Computed values

Formula & Case & Theory & Remark & Result \\
\hline
clean Ru(0001) surface & reaction HfCp(NMe2)3 → C11H22HfN3* + H* (by C-H scission; HfCp(NMe2)3 = (cyclopentadienyl)tris(dimethylamido)hafnium) at a full inhibitor layer of hexanethiol (bound by HexSH → C6H13S* + ½ H2; 5.7 per nm²), supercell area of 1.57 nm² & optB88-vdW//r2SCAN+rVV10 & not checked against measurements; from a constrained structure, not a true saddle; the inhibitors move aside, over an unknown barrier & transition-state energy (relative to the separated reactants) 7.49 eV; activation barrier (from the adsorbed state) 8.14 eV; shift of the transition-state energy by the inhibitor (inhibited less uninhibited surface, each at its best site) 9.66 eV \\
bare W(110) & reaction Hf(NEtMe)4 → Hf(NEtMe)3* + NEtMe* (Hf(NEtMe)4 = tetrakis(ethylmethylamido)hafnium) at a full inhibitor layer of 3-hexyne (bound by hexyne → C6H9* + ½ H2; 3.4 per nm²), less one molecule per cell,, 1.48 nm² cell & rev-vdW-DF2//r2SCAN+rVV10 & not checked against measurements; from a constrained structure, not a true saddle & transition-state energy (relative to the separated reactants) 4.14 eV; activation barrier (from the adsorbed state) 4.98 eV; shift of the transition-state energy by the inhibitor (inhibited less uninhibited surface, each at its best site) 6.84 eV \\
clean Mo(110) surface & reaction MoCl5 → MoCl4* + Cl* at a full inhibitor layer of pinacolborane (bound by HBpin → BC6H12O2* + ½ H2; 2.6 per nm²), supercell area of 1.54 nm² & optB88-vdW//r2SCAN+rVV10 & not checked against measurements; an unconfirmed saddle & transition-state energy (relative to the separated reactants) -0.34 eV \\
OH-terminated amorphous SiO2 (4.1 OH nm⁻²) & reaction O-[C5H13O2Si]* + Hf(OtBu)4 → O-Hf(OtBu)3* + [C5H13O2Si]OtBu (Hf(OtBu)4 = tetrakis(tert-butoxo)hafnium) at a full inhibitor layer of trimethoxy(propyl)silane (bound by Si(nPr)(OMe)3 + H* → SiC5H13O2* + CH4O; 2.8 per nm²), less one molecule per cell,, supercell area of 1.45 nm² & r2SCAN+rVV10 & not checked against measurements; an unconfirmed saddle; one patch of a glass that a learned potential made; the slab has a lower form & transition-state energy (relative to the separated reactants) 1.27 eV \\
carbon-doped oxide (SiCOH) with one CH3 for every three Si (amorphous Si30C10O55H30 model) & reaction Si-O + H2O → Si-OH + H-O of one molecule with one Si-O bond, for one 1.64 Å Si–O bond selected for low transition-state energy, attacked Si coordinated by 3 O and 1 C, leaving O by 2 Si, Si–O–Si angle 124° & r2SCAN+rVV10 & barely checked against measurements; the glass is a bond-switching model; probably about 0.2 eV too low, to judge by coupled cluster on molecules & transition-state energy (relative to the free gas and the empty glass) 0.59 eV; activation barrier (from the molecule's lowest state beside the bond) 1.08 eV \\
OH-terminated amorphous Al2O3 (7.2 OH nm⁻²) & reaction O-H* + Ru(tmm)(CO)3 → O-Ru(CO)3(tmm·H)* (Ru(tmm)(CO)3 = tricarbonyl(trimethylenemethane)ruthenium) at a full inhibitor layer of acetic acid (bound by AcOH + OH* → C2H3O2* + H2O; 5.4 per nm²), supercell area of 1.11 nm² & optB88-vdW//r2SCAN+rVV10 & not checked against measurements; a surface atom is drawn up, over an unknown barrier; from a constrained structure, not a true saddle; one patch of a glass that a learned potential made; the reference layer relaxed to a lower form; the slab has a lower form & transition-state energy (relative to the separated reactants) 3.28 eV; activation barrier (from the adsorbed state) 3.98 eV; shift of the transition-state energy by the inhibitor (inhibited less uninhibited surface, each at its best site) 2.90 eV \\
OH-terminated amorphous TiO2 (4.1 OH nm⁻²) & reaction O-H* + HfCl4 → O-HfCl3* + HCl at a full inhibitor layer of 3-hexyne (bound by hexyne + H* → C6H11*; 2.7 per nm²), supercell area of 1.46 nm² & r2SCAN+rVV10 & not checked against measurements; a higher saddle may lie on the way; an unconfirmed saddle; one patch of a glass that a learned potential made & transition-state energy (relative to the separated reactants) -0.97 eV; activation barrier (from the adsorbed state) 0.95 eV; shift of the transition-state energy by the inhibitor (inhibited less uninhibited surface, each at its best site) 0.50 eV \\
a-Si3N4 surface bearing 4.3 NH2 groups and 4.3 NH groups per nm² & reaction [C2H4S2]H* + MoO2Cl2 → [C2H4S2]MoO2Cl* + HCl at a full inhibitor layer of 1,2-ethanedithiol (bound by ethanedithiol + NH2* → C2H5S2* + NH3; 3.4 per nm²), less one molecule per cell,, supercell area of 1.16 nm² & optB88-vdW//r2SCAN+rVV10 & not checked against measurements; its edge-sharing tetrahedra may be unusually reactive; one patch of a glass that a learned potential made; the reference layer relaxed to a lower form; the slab has a lower form & transition-state energy (relative to the separated reactants) 0.06 eV; activation barrier (from the adsorbed state) 0.95 eV; reaction energy (from the separated reactants to the adsorbed products) -0.25 eV; reaction energy (from the separated reactants to the separated products) -0.04 eV \\
hydroxylated monoclinic ZrO2(-111), with 4.5 bridging OH per nm² & reaction [C4H8O]H* + MoO2Cl2 → [C4H8O]MoO2Cl* + HCl at a full inhibitor layer of butanal (bound by butanal + H* → C4H9O*; 3.0 per nm²), 1.33 nm² cell & ωB97M-V//r2SCAN+rVV10 & not checked against measurements & transition-state energy (relative to the separated reactants) -1.07 eV; activation barrier (from the adsorbed state) 0.35 eV; reaction energy (from the separated reactants to the adsorbed products) -1.69 eV; reaction energy (from the separated reactants to the separated products) -1.39 eV \\
TiN (100), bare & reaction [C4H7O]* + Ru(dmbd)(CO)3 → [C4H7O]Ru(dmbd)(CO)2* + CO (Ru(dmbd)(CO)3 = tricarbonyl(2,3-dimethylbutadiene)ruthenium) at a full inhibitor layer of butanal (bound by butanal → C4H7O* + ½ H2; 5.6 per nm²), supercell area of 1.78 nm² & rev-vdW-DF2//r2SCAN+rVV10 & not checked against measurements; a spectator ligand has slipped on or left its metal & transition-state energy (relative to the separated reactants) 2.82 eV; activation barrier (from the adsorbed state) 3.39 eV; reaction energy (from the separated reactants to the adsorbed products) 2.75 eV; reaction energy (from the separated reactants to the separated products) 2.77 eV \\
amorphous Ta2O5 with 4.7 OH per nm² & reaction O-H* + HfCl4 → O-HfCl3* + HCl at a full inhibitor layer of butanethiol (bound by BuSH + OH* → C4H9S* + H2O; 3.1 per nm²), 1.27 nm² cell & optB88-vdW//r2SCAN+rVV10 & not checked against measurements; an unconfirmed saddle; one patch of a glass that a learned potential made; the slab has a lower form & transition-state energy (relative to the separated reactants) -0.68 eV; activation barrier (from the adsorbed state) 0.75 eV; shift of the transition-state energy by the inhibitor (inhibited less uninhibited surface, each at its best site) 0.66 eV \\
amorphous HfO2 with 6.7 OH per nm² & reaction O-H* + Ru(tmm)(CO)3 → O-Ru(CO)3(tmm·H)* (Ru(tmm)(CO)3 = tricarbonyl(trimethylenemethane)ruthenium) at a full inhibitor layer of acetic acid (bound by AcOH + OH* → C2H3O2* + H2O; 6.7 per nm²), less one molecule per cell,, 1.19 nm² cell & ωB97M-V//r2SCAN+rVV10 & not checked against measurements; a surface atom is drawn up, over an unknown barrier; an unconfirmed saddle; one patch of a glass that a learned potential made & transition-state energy (relative to the separated reactants) 1.07 eV; activation barrier (from the adsorbed state) 1.63 eV; shift of the transition-state energy by the inhibitor (inhibited less uninhibited surface, each at its best site) 0.52 eV \\
non-crystalline GeO2 & reaction Ge-O + H2O → Ge-OH + H-O of one molecule with one Ge-O bond, scission of a representative 1.75 Å bond, with 4 O around the attacked germanium and 2 Ge subtending 122° at the leaving oxygen & PBE0-D3(BJ) on r2SCAN+rVV10 geometries & barely checked against measurements; a learned potential made the glass; probably about 0.2 eV too low, to judge by coupled cluster on molecules; the attacked bond doesn't fully break & transition-state energy (relative to the free gas and the empty glass) 0.99 eV \\
bare (001) face of TiSi2 in the C54 structure (Strukturbericht notation) & reaction RuCp2 → C10H9Ru* + H* (by C-H scission, with further changes of bonds; RuCp2 = bis(cyclopentadienyl)ruthenium), supercell area of 1.57 nm² & optB88-vdW//r2SCAN+rVV10 & r2SCAN+rVV10 missed its lab check on barriers; a higher saddle may lie on the way; other bonds change too; the slab has a lower form & transition-state energy (relative to the separated reactants) -1.87 eV \\
non-crystalline Zn2SiO4 & reaction Si-O + HF → Si-F + H-O of one molecule with one Si-O bond, at one 1.6 Å bond chosen for a low-energy saddle point, where the Si under attack has 4 O neighbours and the leaving O has 1 Si and 1 Zn, its other bond lying at 109° to this one & rev-vdW-DF2 on r2SCAN+rVV10 geometries & barely checked against measurements; a learned potential made the glass; other bonds change too; probably about 0.2 eV too low, to judge by coupled cluster on molecules; the search is unsure in glasses with a metal; a higher saddle may lie on the way & transition-state energy (relative to the free gas and the empty glass) -0.45 eV \\
borophosphosilicate glass with three B and two P to 14 Si (modelled as Si28B6P4O75) & reaction Si-O + HF → Si-F + H-O of one molecule with one Si-O bond, mean over 3 typical bonds & r2SCAN on r2SCAN+rVV10 geometries & barely checked against measurements; the glass is a bond-switching model; probably about 0.2 eV too low, to judge by coupled cluster on molecules & transition-state energy (relative to the free gas and the empty glass) 1.07 eV; activation barrier (from the molecule's lowest state beside the bond) 1.28 eV \\
amorphous MoO3 slab with a surface OH density of 4.1 per nm², modeling the native oxide on molybdenum & reaction Ru(tmm)(CO)3 → Ru(tmm)(CO)2* + CO (Ru(tmm)(CO)3 = tricarbonyl(trimethylenemethane)ruthenium) at a full inhibitor layer of (dimethylamino)trimethylsilane (bound by SiMe3(NMe2) + H* → SiC3H9* + C2H7N; 2.7 per nm²), less one molecule per cell,, supercell area of 1.46 nm² & optB88-vdW//r2SCAN+rVV10 & not checked against measurements; from a constrained structure, not a true saddle; one patch of a glass that a learned potential made & transition-state energy (relative to the separated reactants) 0.75 eV; shift of the transition-state energy by the inhibitor (inhibited less uninhibited surface, each at its best site) -0.16 eV \\
Si27C18O45H54 model of organosilicate glass (SiCOH) with a methyl-to-silicon ratio of 2:3 & reaction Si-CH3 + NH3 → Si-NH2 + CH4 of one molecule with one Si-CH3 bond, one bond selected for low E_product, r = 1.83 Å, θ(Si–C–X) = 110°/111°/113°, nearest neighbors of attacked Si: 3 O and 1 C, of leaving C: 3 H and 1 Si & r2SCAN on r2SCAN+rVV10 geometries & barely checked against measurements; the glass is a bond-switching model; probably about 0.2 eV too low, to judge by coupled cluster on molecules & transition-state energy (relative to the free gas and the empty glass) 2.15 eV; activation barrier (from the molecule's lowest state beside the bond) 2.20 eV \\
AlN(0001), with NH2 on three in four of the top Al atoms and NH3 on the rest, carrying the product of N-H* + Mo(NtBu)2(NMe2)2 → N-Mo(NtBu)2(NMe2)* + HNMe2 & reaction Mo(NtBu)2(NMe2)* + H2 → MoH(NtBu)2* + HNMe2, supercell area of 1.00 nm² & optB88-vdW//r2SCAN+rVV10 & not checked against measurements; the polar slab has an unscreened field; the precursor's own reaction is doubtful; the reference surface relaxed to a lower form & transition-state energy (relative to the separated reactants) 1.66 eV; reaction energy (from the separated reactants to the adsorbed products) 0.33 eV; reaction energy (from the separated reactants to the separated products) 0.91 eV; desorption energy of the gaseous product 0.58 eV \\
amorphous WO3 with 4.1 OH per nm² (a model of tungsten's native oxide) & reaction HfCp(OMe)3 → Hf(C5H5)(OMe)2* + OMe* (HfCp(OMe)3 = (cyclopentadienyl)trimethoxohafnium), 1.46 nm² cell & optB88-vdW//r2SCAN+rVV10 & r2SCAN+rVV10 missed its lab check on barriers; a lower path may exist; one patch of a glass that a learned potential made; other bonds change too & transition-state energy (relative to the separated reactants) -1.59 eV \\